Computed values

Compound	Symmetry	System	Theory	Remark	Result
one Mn atom on suspended single-layer 1H-WSe₂ with a vacancy cluster of one W plus its six nearest-neighbour Se atoms	-	adatom at its binding site	r2SCAN+rVV10	-	Bader charge of Mn 0.61 e; Hirshfeld moment of Mn 4.51 μB; net spin moment 1 μB; shortest Mn-W distance 3.06 Å
electron-attachment-induced fragmentation of vapor-phase GeHCl₂ into GeHCl⁻ and neutral Cl	-	-	r2SCAN-D4//ωB97X-D3(BJ)	not checked against measurements	thermochemical threshold energy at 0 K 1.38 eV
substitutional N at the O site in a-InGaZnO with In:Ga:Zn = 1:4:1	-	at an O site with original bond lengths of 1.85, 1.90 and 2.13 Å (Ga–O) and 2.20 Å (Zn–O)	HISS	a learned potential made the glass; not checked against measurements, and a related check on crystals missed; a single hole may be bound too weakly; one site in one model; includes a lasting rearrangement of the glass	effective correlation energy U -0.19 eV
a-InGaZnO (In:Ga:Zn = 2:2:1)	-	O atom (bonded to 2 In and 1 Ga; 2.88 Å from the defect) at interstitial H (charge +1; as a hydroxyl; nearest metals Ga at 2.4 Å, In at 2.5 Å, Ga at 2.7 Å, Ga at 2.8 Å and In at 3.2 Å)	DFT (r2SCAN)	not checked against measurements; a learned potential made the glass; without the cell's charged background, about 0.2 eV higher per unit of positive charge; with the core hole its sign may differ	initial-state O 1s binding-energy shift (relative to its element's mean in the defect-free film) -0.26 eV; initial-state O 1s binding-energy shift (relative to the same atom without the defect) -0.32 eV
gas-phase ion-pair formation e⁻ + SiMe2(CF3) → SiMe2⁺ + CF3⁻ + e⁻	-	-	ωB97M-V//ωB97X-D3(BJ)	not checked against measurements	thermochemical threshold energy at 0 K 8.55 eV
wurtzite GaN co-doped with Sr (8.33% of cation sites) and Zr (8.33% of cation sites)	-	0 GPa, one Ga₄₀Sr₄Zr₄N₄₈ quasirandom supercell, lowest of the unconstrained ferroelectric switching paths found, 48 formula units	DFT-PBEsol	not checked against measurements	switching barrier 86.6 meV per formula unit
Si(111) with top-site H termination (one H per top Si atom) and 5.2 I per nm² substituted for H	-	reaction H(surface) + 1/2 I2(g) → I(surface) + 1/2 H2(g), lateral cell area of 1.15 nm²	RPBE//r2SCAN+rVV10	r2SCAN+rVV10 missed its lab check on metals	mean reaction energy (from zero up to this coverage) -0.46 eV
pre-reaction complex of the gas-phase protolysis ZnCl₂ + N₂H₄ → Zn(NH₂NH)Cl + HCl	-	calculated as a singlet	PW6B95-D3(BJ)//ωB97X-D3(BJ)	not checked against measurements	enthalpy at 298 K relative to the separated reactants -93.5 kJ/mol
Si₂N₂O glass	-	reaction Si-N + H2 → Si-H + H-N of one molecule with one Si-N bond, at one 1.69 Å bond picked as typical, with the attacked Si bonded to 1 O and 3 N, and the leaving N to 3 Si at angles of 90° and 156° to the bond, with the molecule beside it, before it reacts	r2SCAN+rVV10	a learned potential made the glass	Bader charge of the attacked Si 3.15 e; Bader charge of the leaving N -2.32 e; Bader charge of the molecule's attacking H 0.02 e; Bader charge of the transferred H -0.02 e
Mo(C6H6)2 adsorbed on hydroxylated monoclinic ZrO2(-111), with 4.5 bridging OH per nm²	-	coverage 0.75 per nm², intact	ωB97M-V//r2SCAN+rVV10	not checked against measurements	adsorption energy (negative if bound) -1.03 eV
a-HfO₂ (6.7 OH/nm²)	-	reaction O-H* + HfCp2Me2 → O-Hf(C5H5)Me2* + CpH (HfCp2Me2 = bis(cyclopentadienyl)dimethylhafnium) at a full inhibitor layer of trimethoxy(propyl)silane (bound by Si(nPr)(OMe)3 + H* → SiC5H13O2* + CH4O; 2.5 per nm²), less one molecule per cell,, at a gas pressure of 10 Pa, in a 1.19 nm² simulation cell	transition-state theory on optB88-vdW//r2SCAN+rVV10	not checked against measurements; from a constrained structure, not a true saddle; one patch of a glass that a learned potential made; with estimated vibrations	log10 of the net rate per site in s⁻¹, ignoring competing reactions (150 °C) -21.3; log10 of the net rate per site in s⁻¹, ignoring competing reactions (250 °C) -17.4; log10 of the net rate per site in s⁻¹, ignoring competing reactions (350 °C) -15.0
HfO₂ in the monoclinic P21/c phase with cation-site fractions of 12.5% Al and 6.25% Ce and a compensating O-site vacancy fraction of 3.12%	-	no applied stress, one SQS realization with cell contents Hf₂₆Al₄Ce₂O₆₂	hybrid DFT (HSE06)	not checked against measurements	shortest edge of the pseudocubic cell 5.107 Å; middle edge of the pseudocubic cell 5.127 Å; longest edge of the pseudocubic cell 5.301 Å
the gas-phase reaction W(C2H4)(CO)5 → W(CO)5 + C2H4	-	-	a collision-limit estimate on PBE0-D3(BJ)	not checked against measurements	log10 of an upper bound on the high-pressure rate constant in s⁻¹ (200 °C) 2.5; log10 of an upper bound on the high-pressure rate constant in s⁻¹ (300 °C) 5.2; log10 of an upper bound on the high-pressure rate constant in s⁻¹ (400 °C) 7.1
a-InGaZnO (In:Ga:Zn = 4:2:3)	-	Zn atom (bonded to 4 O; 3.52 Å from the defect) at an O vacancy holding two H (charge 0; as two H on metals; the missing O was bonded to 3 In and 1 Zn; nearest metals Zn at 2.1 Å, In at 2.2 Å, In at 2.3 Å, In at 2.5 Å and Zn at 3.1 Å)	LAK on r2SCAN geometries	such values missed their lab check; a learned potential made the glass	quadrupole coupling C_Q of ⁶⁷Zn -21.0 MHz
thermal ALD of CoSi2 on Si-terminated CoSi2(111) from Co(tmeda)Cl2, then SiH3Cl	-	doses: 10 Pa for 2 s then 100 Pa for 10 s, with 5 s purges, tmeda: tetramethylethylenediamine	a mean-field microkinetic model on RPBE//rev-vdW-DF2 (worse than guessing on published processes)	this model missed its lab check; growth from the precursor alone may be false; the precursor already loosens a ligand as it lands; the model has no sink for the precursor's carbon, so any that stays limits growth; some by-products' volatility is assumed; saturation is unsure, as dense layers rebuild the surface; no growth of CoSi2; that may be false, as this functional puts deposition too far uphill; not yet steady	net Co growth per cycle (300 °C) 0.00 atoms/nm²; net Si growth per cycle (300 °C) 0.027 atoms/nm²
Zr₂Al₂O₇ glass	-	reaction Zr-O + H2O → Zr-OH + H-O of one molecule with one Zr-O bond, scission of a representative 2.06 Å bond, with 8 O around the attacked zirconium and 3 Zr around the leaving oxygen, whose other bonds lie 111° and 121° from it	rev-vdW-DF2 on r2SCAN+rVV10 geometries	not checked against measurements; a learned potential made the glass; other bonds change too; the search is unsure in glasses with a metal	energy of the molecule beside the bond before it reacts (relative to the free gas and the empty glass) 0.82 eV
TiO₂ (anatase, 8 f.u. cell, 1 C in place of Ti)	-	sp. gr. P1, zero external stress	DD-PBE0 on r2SCAN+rVV10 geometries	not checked against measurements	calculated band gap 3.69 eV
low-density amorphous InGaZnO₄ (4.75 g/cm³)	-	O atom (bonded to 2 In and 1 Ga; to 3 In and 1 Ga without the defect; 3.29 Å from the defect) at an O vacancy holding two H (charge +2; as one H on metal and a hydroxyl; the missing O was bonded to 2 In and 1 Ga; nearest metals Ga at 1.7 Å, In at 2.0 Å, In at 2.4 Å, Ga at 3.3 Å and Zn at 3.8 Å)	DFT (r2SCAN)	such values missed their lab check; a learned potential made the glass	quadrupole coupling C_Q of ¹⁷O -3.96 MHz; field-gradient asymmetry η 0.86
loss of CO from gas-phase RhH(CO)₄⁺ to form RhH(CO)₃⁺	-	-	ωB97M-V//ωB97X-D3(BJ)	not checked against measurements; far from the other functionals	dissociation energy at 0 K 0.94 eV
RuSi	Pm3̄m, No. 221	suspended 0.43 nm diameter [111]-oriented nanowire, 6-atom Ru₃Si₃ repeat unit	DFT (r2SCAN)	magnetic here, unlike the bulk, perhaps spuriously	mean change in bond length on relaxing from the ideal cut -4.5 %; largest distance between nuclei across the wire 2.2 Å
(0001)-oriented 4H-SiC with a single OH attached to every outermost silicon atom	-	F atom (bonded to Si of the surface; accepting an H bond from O) of reacted F2 (split into F (on Si) and HF (with H from the slab, with no bond to the surface)), 1.02 nm⁻² coverage	PBEsol ΔSCF on r2SCAN+rVV10 geometries	not checked against measurements; an idealized termination; other products may be lower	core-level F 1s binding-energy shift (relative to F bonded to F in gaseous F2) -6.04 eV
a-InGaZnO (In:Ga:Zn = 2:1:2)	-	O atom (bonded to 2 In and 2 Zn; 3.78 Å from the defect) at an O vacancy (charge +2; the missing O was bonded to 3 In; nearest metals In at 2.5 Å, In at 2.5 Å, In at 2.5 Å, In at 3.3 Å and Zn at 3.4 Å)	LAK on r2SCAN geometries	such values missed their lab check; a learned potential made the glass; includes a lasting rearrangement of the glass	quadrupole coupling C_Q of ¹⁷O 3.91 MHz
Si-Si scission by HF₂⁻(aq) (Si model cluster: Si(SiH₃)₂(OH)-SiH₃)	-	2 additional explicit water molecules, 1 M etchant, associative mechanism	r2SCAN-D4/SMD//B3LYP-D4	this method missed its lab check; in ωB97M-V/SMD it lies below a neighboring minimum, so is no barrier from that side	Gibbs energy of the third transition state relative to the separated reactants (H transfer, 25 °C) 55.7 kJ/mol
bare W(110)	-	reaction Ru(PhEt)(Et-chd) → C16H21Ru* + H* (by C-H scission; Ru(PhEt)(Et-chd) = (1-ethyl-1,4-cyclohexadiene)(ethylbenzene)ruthenium), 1.13 nm² cell, gas at 10 Pa	transition-state theory on optB88-vdW//r2SCAN+rVV10	r2SCAN+rVV10 missed its lab check on sticking probabilities; crowded by its periodic images; the adsorbed molecule has a nearly broken bond	Arrhenius activation energy of the reaction from the adsorbed state (250 °C) 0.18 eV; log10 of the rate constant of the reaction from the adsorbed state in s⁻¹ (250 °C) 12.2